Simulation summary

With rVV10, we obtain for CaBi2O6 (space group P-31m, trigonal) an effective mass of electrons of 0.33 m₀. Calculations on Cs2H6GeO6 (space group R-3, rhombohedral) with optPBE-vdW yield an effective mass of electrons of 0.43 m₀. Calculations on lithium niobate-type magnesium titanium trioxide with revTPSS yield an effective mass of electrons of 1.85 m₀. Calculations on PbZn3SSe3 (space group Cm, monoclinic) with DFT (LDA) yield an effective mass of electrons of 0.28 m₀. Calculations on tricesium hexafluoroscandate (space group I4/m, tetragonal) with DFT-PBEsol yield an effective mass of electrons of 0.46 m₀. With DFT (r2SCAN), we obtain for K2I3Br (space group C2/m) (remark: doubtful) an effective mass of electrons of 0.90 m₀. Calculations on BaMg2H6 (space group P4/mmm, tetragonal) with DFT (r2SCAN) yield an effective mass of electrons of 0.40 m₀. With DFT (r2SCAN), we obtain for Li6PO5F (space group F-43m) an effective mass of electrons of 0.65 m₀. Calculations on ordered In0.4Al0.6As0.6Sb0.4 (space group Imm2, orthorhombic) with DFT (r2SCAN) yield an effective mass of electrons of 0.09 m₀. Calculations on Ca2TiGeO6 (space group Fm-3m, cubic) with DFT (LDA) yield an effective mass of electrons of 1.27 m₀. With BEEF-vdW, we obtain for AlGaS3 (space group Cc, monoclinic) an effective mass of electrons of 0.34 m₀. With PBEsol+D3, we obtain for CsSnH2Br (space group Cm, monoclinic) an effective mass of electrons of 0.45 m₀.